First-principles data

compound; case; theory; remark; ⁶⁹Ga isotropic hyperfine coupling [MHz]; ⁶⁹Ga anisotropic hyperfine parameter b (A∥ = a + 2b) [MHz]
monoclinic gallium oxide; Al_Ga-Li_Ga pair, charge -1, spin 1/2, on the Ga site with 4 O at a mean 1.84 Å and the Ga site with 6 O at a mean 2.00 Å, about C1 symmetry, nucleus: Ga with 6 O at 1.92 to 2.09 Å, 2.01 Å from the atom with the most spin; DD-PBE0 on HSE06 geometries; the isotropic part lacks core polarization; -67.2; -0.93
wurtzite gallium nitride; Ir_i, charge +2, spin 1/2, about Cs symmetry, nucleus: Ga with 4 N at 1.89 to 2.12 Å and 1 Ir at 2.54 Å, 2.54 Å from the atom with the most spin; r2SCAN on HSE06 geometries; "this charge is never the stable one; the isotropic part lacks core polarization; in a test radical the isotropic part was over 25% off the all-electron value"; -50.2; 1.49